Computed values

crystal  symmetry  system  method  remark  surface energy [J/m²]
Ta5RhPt4 intermetallic  P4/mmm, no. 123  (101) face, 11.1 Å slab  PBEsol  -  3.01
Cr8Ru5  R-3m  (10-11) surface, 3.9 Å film  PBEsol  -  3.24
Ti2Al  P63/mmc  (10-10) surface, 7.8 Å film  MEAM (force field)  -  1.76
Sr2PtZn  P21/m  (010) surface, 6.6 Å film  r²SCAN  -  0.68
titanium niobium silicide TiNb2Si2  P4/mbm, no. 127  (101) face, 9.2 Å slab  LDA  doubtful: it includes the strain energy of another functional's geometry  2.97
strontium tin telluride SrSn2Te3  Immm, no. 71  (100) face, 9.1 Å slab  MACE-MPA-0 (machine-learned potential)  -  0.24
HfRh6Al5 intermetallic  Cmmm, no. 65  (010) face, 12.6 Å slab  PBEsol  -  2.00
strontium palladium silicide SrPdSi  P2_13, no. 198  (001) face, 13.0 Å slab  r²SCAN+rVV10  doubtful: it includes the strain energy of another functional's geometry  1.30
Cd3Zn2SeTe4  I-4m2  (100) surface, 6.6 Å film  PBEsol  -  0.30
Mg4La2PtPd intermetallic  Amm2, no. 38  (010) face, 10.7 Å slab  WC  doubtful: it includes the strain energy of another functional's geometry  1.18
V2WFe  Fm-3m  (110) surface, 6.2 Å film  LDA  doubtful: it includes the strain energy of another functional's geometry  3.65
Mg3Zn2In intermetallic  P4/mmm, no. 123  (110) face, 9.2 Å slab  r²SCAN+SOC  doubtful: it includes the strain energy of another functional's geometry  0.76